Relaxed structures from a DFT study of interstitial F at the 90° Shockley partial in Ge (Fd-3m)

They can include metastable forms and reference structures, such as a clean host or a free molecule. Learned potentials proposed many of the starting structures, and made any amorphous part.

The defect in the dipole's cell (FGe576, charge +3), relaxed in r2SCAN:
577
Lattice="19.6666 -19.7399 -0.006 21.9507 19.7399 -0.0039 0 0 16.0607" pbc="T T T"
Ge 24.102 -13.56 0.04
Ge 17.186 -13.545 0.044
Ge 19.499 -12.733 0.036
Ge 26.372 -12.696 0.03
Ge 12.457 -10.271 0.03
Ge 14.796 -9.442 -0.005
Ge 10.134 -6.039 0.049
Ge 32.109 3.511 0.029
Ge 32.093 6.046 0.023
Ge 34.417 6.967 0.041
Ge 27.421 9.46 -0.004
Ge 29.758 10.294 0.027
Ge 15.836 12.704 0.036
Ge 22.719 12.748 0.04
Ge 18.107 13.564 0.043
Ge 25.031 13.567 0.048
Ge 21.938 -16.854 0.1
Ge 17.297 -16.009 0.087
Ge 7.804 -6.943 0.054
Ge 10.123 -3.518 0.072
Ge 33.137 -3.054 0.117
Ge 5.283 -2.869 0.116
Ge 36.933 2.908 0.095
Ge 9.043 3.027 0.118
Ge 4.545 3.725 0.103
Ge 18.007 16.02 0.101
Ge 24.925 16.03 0.095
Ge 20.277 16.866 0.104
Ge 39.626 -0.409 0.191
Ge 2.591 0.423 0.202
Ge 4.944 -0.409 0.27
Ge 37.273 0.45 0.273
Ge 9.489 0.65 0.551
Ge 32.548 -0.856 1.04
Ge 11.865 0.665 1.492
Ge 30.168 -0.719 1.63
Ge 16.447 -0.414 1.763
Ge 23.4 -0.405 1.825
Ge 18.806 0.413 1.825
Ge 25.762 0.422 1.77
Ge 29.772 -10.23 1.938
Ge 32.078 -7.096 1.937
Ge 25.204 -7.01 1.944
Ge 20.658 -6.163 1.941
Ge 27.5 -6.223 1.923
Ge 27.526 -3.795 1.893
Ge 20.771 -3.697 1.9
Ge 13.729 -3.629 1.899
Ge 29.822 -3.11 1.889
Ge 16.13 -2.864 1.892
Ge 23.103 -2.86 1.89
Ge 19.103 2.867 1.888
Ge 26.082 2.872 1.888
Ge 12.311 3.045 1.863
Ge 28.485 3.639 1.891
Ge 21.435 3.707 1.896
Ge 14.623 3.752 1.875
Ge 14.682 6.192 1.921
Ge 21.551 6.173 1.943
Ge 16.982 6.996 1.94
Ge 23.879 6.997 1.949
Ge 10.122 7.096 1.939
Ge 12.431 10.23 1.945
Ge 15.996 -12.74 2.047
Ge 22.953 -12.74 2.041
Ge 15.968 -10.266 2.008
Ge 22.905 -10.283 1.995
Ge 18.297 -9.453 1.994
Ge 25.196 -9.452 1.983
Ge 11.29 -9.418 2.039
Ge 18.33 -6.985 1.952
Ge 11.304 -6.909 2.044
Ge 34.353 -6.258 2.046
Ge 13.662 -6.113 1.957
Ge 28.553 6.125 1.952
Ge 7.849 6.253 2.05
Ge 30.914 6.915 2.024
Ge 17.004 9.445 1.985
Ge 30.926 9.429 2.031
Ge 23.916 9.465 1.996
Ge 19.296 10.283 1.995
Ge 26.244 10.281 2.007
Ge 19.259 12.742 2.045
Ge 26.22 12.756 2.049
Ge 18.479 -16.844 2.104
Ge 20.774 -16.021 2.098
Ge 13.669 -13.574 2.061
Ge 20.658 -13.562 2.051
Ge 6.593 -6.145 2.067
Ge 34.293 -3.824 2.118
Ge 6.513 -3.67 2.109
Ge 36.517 -2.891 2.11
Ge 8.831 -2.768 2.119
Ge 33.381 2.794 2.098
Ge 5.691 2.894 2.121
Ge 35.706 3.69 2.096
Ge 7.915 3.822 2.114
Ge 21.553 13.57 2.052
Ge 21.442 16.031 2.104
Ge 23.736 16.857 2.11
Ge 1.473 -0.417 2.201
Ge 40.743 0.43 2.192
Ge 36.175 -0.438 2.3
Ge 6.055 0.442 2.3
Ge 8.434 -0.327 2.488
Ge 33.829 0.391 2.619
Ge 12.93 -0.314 3.573
Ge 29.2 0.325 3.663
Ge 15.327 0.423 3.746
Ge 19.927 -0.417 3.838
Ge 26.827 -0.424 3.779
Ge 22.279 0.427 3.839
Ge 28.626 -9.454 3.95
Ge 28.621 -7.037 3.935
Ge 30.939 -6.338 3.937
Ge 24.102 -6.155 3.946
Ge 30.93 -3.938 3.911
Ge 17.279 -3.697 3.906
Ge 24.198 -3.693 3.909
Ge 19.637 -2.874 3.903
Ge 26.51 -2.875 3.892
Ge 12.56 -2.763 3.898
Ge 29.637 2.773 3.899
Ge 15.673 2.87 3.876
Ge 22.57 2.884 3.901
Ge 17.99 3.694 3.897
Ge 24.929 3.708 3.901
Ge 11.262 3.928 3.895
Ge 18.098 6.156 3.944
Ge 11.264 6.329 3.935
Ge 13.58 7.03 3.932
Ge 26.372 -12.696 4.046
Ge 12.453 -10.277 4.046
Ge 19.456 -10.272 4.008
Ge 26.334 -10.261 3.996
Ge 21.767 -9.451 3.997
Ge 14.792 -9.446 4.011
Ge 14.822 -6.962 3.97
Ge 21.794 -6.987 3.956
Ge 17.174 -6.165 3.954
Ge 25.037 6.176 3.952
Ge 20.407 6.993 3.953
Ge 27.389 6.975 3.964
Ge 13.579 9.45 3.954
Ge 20.441 9.457 3.999
Ge 27.42 9.46 4.009
Ge 15.871 10.259 3.997
Ge 22.752 10.282 4.007
Ge 29.758 10.29 4.039
Ge 21.938 -16.855 4.115
Ge 17.294 -16.016 4.103
Ge 17.183 -13.553 4.06
Ge 24.102 -13.561 4.056
Ge 19.495 -12.737 4.051
Ge 7.804 -6.945 4.067
Ge 10.134 -6.04 4.063
Ge 10.123 -3.518 4.087
Ge 33.151 -3.025 4.134
Ge 5.283 -2.869 4.129
Ge 36.937 2.883 4.116
Ge 9.044 3.026 4.133
Ge 32.081 3.529 4.071
Ge 4.545 3.724 4.118
Ge 32.075 6.053 4.052
Ge 34.407 6.959 4.06
Ge 15.84 12.695 4.052
Ge 22.719 12.748 4.054
Ge 18.108 13.565 4.057
Ge 25.031 13.567 4.062
Ge 18.003 16.022 4.114
Ge 24.926 16.031 4.109
Ge 20.277 16.864 4.118
Ge 39.635 -0.412 4.209
Ge 2.589 0.421 4.215
Ge 4.943 -0.409 4.283
Ge 37.285 0.424 4.279
Ge 32.716 -0.649 4.624
Ge 9.491 0.649 4.565
Ge 30.33 -0.66 5.546
Ge 11.866 0.665 5.507
Ge 16.447 -0.414 5.778
Ge 18.806 0.413 5.841
Ge 25.729 0.427 5.802
Ge 27.521 -6.191 5.936
Ge 27.574 -3.752 5.901
Ge 20.764 -3.699 5.919
Ge 13.729 -3.629 5.914
Ge 29.887 -3.045 5.891
Ge 16.13 -2.864 5.907
Ge 23.092 -2.86 5.911
Ge 23.379 -0.404 5.852
Ge 19.103 2.868 5.903
Ge 26.071 2.875 5.908
Ge 12.311 3.045 5.878
Ge 28.472 3.646 5.912
Ge 21.435 3.708 5.911
Ge 14.623 3.751 5.891
Ge 14.683 6.191 5.936
Ge 15.967 -10.267 6.023
Ge 22.912 -10.275 6.009
Ge 29.774 -10.232 5.954
Ge 18.295 -9.454 6.01
Ge 25.204 -9.439 5.998
Ge 32.086 -7.101 5.952
Ge 18.327 -6.986 5.968
Ge 25.22 -6.991 5.958
Ge 20.655 -6.164 5.958
Ge 13.662 -6.113 5.972
Ge 28.546 6.13 5.971
Ge 21.55 6.173 5.957
Ge 30.903 6.928 6.046
Ge 16.984 6.993 5.956
Ge 23.879 6.997 5.964
Ge 10.123 7.094 5.955
Ge 17.006 9.44 6
Ge 30.921 9.437 6.05
Ge 23.915 9.465 6.011
Ge 12.433 10.226 5.961
Ge 19.297 10.282 6.01
Ge 26.243 10.281 6.021
Ge 18.483 -16.845 6.119
Ge 20.777 -16.019 6.113
Ge 13.67 -13.58 6.074
Ge 20.66 -13.559 6.065
Ge 15.995 -12.741 6.061
Ge 22.956 -12.734 6.056
Ge 11.289 -9.417 6.054
Ge 11.304 -6.909 6.058
Ge 34.358 -6.255 6.056
Ge 6.593 -6.144 6.079
Ge 34.297 -3.821 6.121
Ge 6.513 -3.669 6.122
Ge 36.52 -2.888 6.124
Ge 8.831 -2.768 6.133
Ge 33.384 2.78 6.115
Ge 5.692 2.894 6.136
Ge 35.703 3.685 6.106
Ge 7.916 3.821 6.129
Ge 7.851 6.252 6.065
Ge 19.26 12.742 6.059
Ge 26.219 12.756 6.064
Ge 21.554 13.568 6.067
Ge 21.443 16.029 6.116
Ge 23.738 16.856 6.125
Ge 1.479 -0.417 6.219
Ge 40.751 0.429 6.208
Ge 36.167 -0.433 6.307
Ge 6.056 0.441 6.314
Ge 8.435 -0.327 6.501
Ge 33.793 0.346 6.521
Ge 12.93 -0.313 7.589
Ge 29.268 0.328 7.614
Ge 26.872 -0.416 7.77
Ge 15.328 0.424 7.762
Ge 28.626 -7.03 7.946
Ge 30.943 -6.331 7.946
Ge 30.945 -3.93 7.915
Ge 17.277 -3.696 7.923
Ge 24.212 -3.687 7.919
Ge 19.633 -2.873 7.921
Ge 26.528 -2.862 7.898
Ge 12.56 -2.762 7.913
Ge 19.921 -0.416 7.859
Ge 22.269 0.429 7.863
Ge 29.647 2.778 7.909
Ge 15.674 2.87 7.891
Ge 22.567 2.886 7.92
Ge 17.991 3.695 7.914
Ge 24.924 3.712 7.92
Ge 11.262 3.927 7.911
Ge 13.581 7.028 7.948
Ge 19.459 -10.27 8.022
Ge 26.337 -10.258 8.01
Ge 14.793 -9.444 8.025
Ge 21.77 -9.447 8.011
Ge 28.628 -9.449 7.962
Ge 14.822 -6.96 7.985
Ge 21.799 -6.983 7.97
Ge 17.173 -6.164 7.969
Ge 24.109 -6.149 7.959
Ge 18.098 6.157 7.961
Ge 25.033 6.179 7.97
Ge 11.264 6.328 7.951
Ge 20.408 6.992 7.969
Ge 27.384 6.979 7.981
Ge 13.582 9.447 7.969
Ge 20.442 9.456 8.014
Ge 27.418 9.463 8.026
Ge 15.873 10.257 8.01
Ge 22.753 10.281 8.024
Ge 21.942 -16.854 8.128
Ge 17.297 -16.015 8.115
Ge 17.185 -13.552 8.073
Ge 24.105 -13.558 8.07
Ge 19.498 -12.735 8.065
Ge 26.374 -12.693 8.06
Ge 12.455 -10.274 8.059
Ge 7.802 -6.938 8.082
Ge 10.133 -6.037 8.078
Ge 10.122 -3.517 8.102
Ge 33.163 -3.023 8.135
Ge 5.284 -2.871 8.145
Ge 36.94 2.883 8.124
Ge 9.043 3.025 8.149
Ge 32.085 3.54 8.074
Ge 4.548 3.726 8.132
Ge 32.077 6.062 8.063
Ge 34.409 6.962 8.07
Ge 29.754 10.301 8.053
Ge 15.842 12.692 8.061
Ge 22.72 12.747 8.069
Ge 18.109 13.564 8.071
Ge 25.032 13.565 8.078
Ge 18.008 16.022 8.123
Ge 24.926 16.029 8.124
Ge 20.28 16.864 8.131
Ge 39.637 -0.412 8.221
Ge 2.598 0.423 8.229
Ge 4.949 -0.41 8.298
Ge 37.286 0.424 8.283
Ge 32.711 -0.646 8.551
Ge 9.488 0.649 8.581
Ge 30.345 -0.657 9.536
Ge 11.864 0.664 9.523
Ge 16.446 -0.413 9.796
Ge 25.761 0.427 9.803
Ge 27.526 -6.186 9.948
Ge 20.771 -3.696 9.932
Ge 27.583 -3.745 9.91
Ge 13.728 -3.627 9.93
Ge 29.897 -3.04 9.895
Ge 16.128 -2.863 9.923
Ge 23.102 -2.856 9.921
Ge 23.401 -0.402 9.86
Ge 18.804 0.414 9.861
Ge 19.103 2.868 9.921
Ge 26.077 2.877 9.921
Ge 12.311 3.044 9.894
Ge 28.478 3.648 9.922
Ge 21.434 3.709 9.93
Ge 14.623 3.751 9.907
Ge 15.97 -10.263 10.036
Ge 22.915 -10.272 10.023
Ge 29.775 -10.23 9.967
Ge 18.299 -9.45 10.024
Ge 25.207 -9.435 10.012
Ge 32.087 -7.097 9.962
Ge 18.331 -6.983 9.982
Ge 25.225 -6.987 9.972
Ge 20.659 -6.161 9.972
Ge 13.662 -6.111 9.987
Ge 28.548 6.133 9.984
Ge 14.683 6.191 9.953
Ge 21.55 6.174 9.975
Ge 30.901 6.947 10.049
Ge 16.982 6.997 9.973
Ge 23.878 6.998 9.983
Ge 10.123 7.096 9.969
Ge 17.004 9.446 10.019
Ge 23.915 9.466 10.028
Ge 12.434 10.229 9.973
Ge 19.297 10.281 10.026
Ge 26.243 10.281 10.039
Ge 18.491 -16.841 10.128
Ge 20.784 -16.016 10.126
Ge 13.674 -13.572 10.086
Ge 20.664 -13.556 10.079
Ge 15.999 -12.736 10.073
Ge 22.959 -12.732 10.07
Ge 11.29 -9.412 10.066
Ge 11.304 -6.905 10.072
Ge 34.362 -6.259 10.065
Ge 6.593 -6.144 10.098
Ge 34.31 -3.829 10.115
Ge 6.512 -3.669 10.14
Ge 36.527 -2.887 10.134
Ge 8.831 -2.768 10.15
Ge 33.389 2.793 10.108
Ge 35.71 3.693 10.112
Ge 7.915 3.822 10.144
Ge 7.851 6.253 10.08
Ge 30.92 9.449 10.06
Ge 19.26 12.74 10.072
Ge 26.219 12.756 10.081
Ge 21.554 13.568 10.083
Ge 21.444 16.029 10.13
Ge 23.739 16.855 10.14
Ge 1.487 -0.417 10.229
Ge 40.763 0.433 10.212
Ge 5.691 2.895 10.152
Ge 36.172 -0.432 10.31
Ge 6.055 0.442 10.332
Ge 33.793 0.348 10.449
Ge 8.434 -0.327 10.519
Ge 12.928 -0.314 11.605
Ge 29.289 0.33 11.622
Ge 26.887 -0.413 11.785
Ge 15.325 0.424 11.778
Ge 30.947 -3.933 11.921
Ge 17.28 -3.694 11.936
Ge 24.217 -3.684 11.932
Ge 19.638 -2.872 11.934
Ge 26.534 -2.86 11.908
Ge 12.559 -2.763 11.929
Ge 19.931 -0.416 11.873
Ge 22.286 0.428 11.876
Ge 29.654 2.784 11.922
Ge 15.673 2.87 11.907
Ge 22.571 2.885 11.935
Ge 17.989 3.695 11.93
Ge 24.93 3.708 11.936
Ge 11.262 3.929 11.926
Ge 19.463 -10.265 12.036
Ge 26.337 -10.257 12.024
Ge 14.797 -9.438 12.039
Ge 21.773 -9.444 12.025
Ge 28.628 -9.449 11.976
Ge 14.824 -6.955 11.999
Ge 21.802 -6.98 11.984
Ge 28.626 -7.03 11.958
Ge 30.943 -6.333 11.957
Ge 17.176 -6.161 11.983
Ge 24.112 -6.146 11.973
Ge 32.083 3.588 12.046
Ge 18.097 6.157 11.977
Ge 25.037 6.176 11.986
Ge 11.264 6.33 11.965
Ge 13.58 7.032 11.963
Ge 20.407 6.993 11.985
Ge 27.389 6.974 11.999
Ge 13.58 9.452 11.985
Ge 20.441 9.457 12.031
Ge 27.42 9.46 12.043
Ge 15.869 10.267 12.031
Ge 22.752 10.283 12.04
Ge 21.939 -16.853 12.145
Ge 17.312 -16.006 12.125
Ge 24.104 -13.558 12.086
Ge 17.192 -13.543 12.086
Ge 19.503 -12.73 12.079
Ge 26.374 -12.693 12.075
Ge 12.458 -10.264 12.072
Ge 7.803 -6.941 12.1
Ge 10.134 -6.039 12.094
Ge 10.122 -3.518 12.118
Ge 33.173 -3.038 12.124
Ge 36.956 2.902 12.128
Ge 4.546 3.726 12.148
Ge 32.077 6.096 12.063
Ge 34.416 6.977 12.08
Ge 29.757 10.295 12.073
Ge 15.835 12.707 12.083
Ge 22.719 12.748 12.086
Ge 18.11 13.561 12.086
Ge 25.031 13.567 12.094
Ge 18.011 16.016 12.131
Ge 24.925 16.03 12.141
Ge 20.282 16.864 12.146
Ge 5.283 -2.869 12.162
Ge 39.66 -0.409 12.224
Ge 2.591 0.423 12.248
Ge 9.043 3.027 12.164
Ge 4.944 -0.409 12.316
Ge 37.318 0.44 12.267
Ge 32.679 -0.671 12.461
Ge 9.489 0.65 12.597
Ge 11.864 0.665 13.539
Ge 30.347 -0.661 13.558
Ge 16.447 -0.414 13.809
Ge 25.776 0.421 13.823
Ge 20.773 -3.694 13.945
Ge 27.583 -3.746 13.923
Ge 13.729 -3.628 13.945
Ge 29.901 -3.046 13.904
Ge 16.13 -2.863 13.938
Ge 23.104 -2.856 13.934
Ge 23.411 -0.403 13.878
Ge 18.806 0.413 13.871
Ge 19.103 2.867 13.935
Ge 26.084 2.873 13.938
Ge 12.31 3.045 13.909
Ge 28.486 3.637 13.943
Ge 21.435 3.708 13.943
Ge 14.622 3.752 13.922
Ge 22.914 -10.273 14.039
Ge 29.775 -10.228 13.983
Ge 18.306 -9.442 14.039
Ge 25.206 -9.436 14.027
Ge 32.081 -7.09 13.981
Ge 18.334 -6.977 13.997
Ge 25.224 -6.988 13.986
Ge 20.662 -6.158 13.986
Ge 27.526 -6.188 13.961
Ge 13.663 -6.112 14.003
Ge 33.997 0.509 14.047
Ge 28.553 6.125 14.002
Ge 14.682 6.192 13.968
Ge 21.55 6.173 13.989
Ge 16.982 6.997 13.987
Ge 23.879 6.997 13.996
Ge 10.124 7.098 13.984
Ge 17.004 9.445 14.032
Ge 23.915 9.465 14.043
Ge 12.434 10.234 13.99
Ge 19.296 10.283 14.042
Ge 18.482 -16.841 14.149
Ge 20.778 -16.017 14.144
Ge 20.661 -13.557 14.095
Ge 13.695 -13.529 14.1
Ge 16.018 -12.715 14.088
Ge 22.957 -12.733 14.086
Ge 15.979 -10.247 14.051
Ge 11.291 -9.416 14.084
Ge 11.305 -6.908 14.089
Ge 34.352 -6.235 14.094
Ge 6.593 -6.144 14.113
Ge 34.297 -3.789 14.138
Ge 36.536 -2.901 14.147
Ge 33.428 2.92 14.055
Ge 35.756 3.752 14.116
Ge 7.851 6.254 14.095
Ge 30.909 6.929 14.075
Ge 30.924 9.438 14.081
Ge 26.243 10.281 14.054
Ge 19.259 12.742 14.09
Ge 26.22 12.756 14.096
Ge 21.553 13.57 14.099
Ge 21.442 16.031 14.148
Ge 6.512 -3.669 14.155
Ge 8.831 -2.768 14.165
Ge 40.746 0.433 14.239
Ge 5.691 2.895 14.167
Ge 7.915 3.822 14.16
Ge 23.736 16.857 14.157
Ge 1.475 -0.416 14.251
Ge 36.264 -0.442 14.314
Ge 6.055 0.442 14.347
Ge 8.434 -0.327 14.534
Ge 12.929 -0.314 15.619
F 32.747 0.322 15.597
Ge 29.312 0.311 15.655
Ge 26.899 -0.428 15.808
Ge 15.326 0.423 15.792
Ge 24.212 -3.688 15.945
Ge 19.638 -2.873 15.949
Ge 26.532 -2.874 15.927
Ge 12.56 -2.763 15.944
Ge 19.928 -0.417 15.885
Ge 22.28 0.427 15.885
Ge 29.665 2.765 15.94
Ge 15.673 2.87 15.921
Ge 22.571 2.884 15.948
Ge 17.99 3.695 15.943
Ge 24.93 3.708 15.948
Ge 11.261 3.929 15.941
Ge 26.333 -10.261 16.04
Ge 28.624 -9.454 15.992
Ge 21.771 -9.447 16.041
Ge 14.824 -6.959 16.015
Ge 21.799 -6.983 15.999
Ge 28.615 -7.036 15.977
Ge 30.931 -6.337 15.978
Ge 17.176 -6.163 15.999
Ge 24.109 -6.151 15.989
Ge 30.91 -3.936 15.953
Ge 17.28 -3.695 15.952
Ge 18.097 6.157 15.991
Ge 25.037 6.176 15.999
Ge 11.263 6.33 15.981
Ge 13.579 7.032 15.978
Ge 20.407 6.993 15.999
Ge 27.389 6.974 16.012
Ge 13.579 9.452 16
Ge 20.441 9.457 16.045
Ge 15.869 10.265 16.042
Ge 19.46 -10.268 16.053
Ge 22.752 10.282 16.054
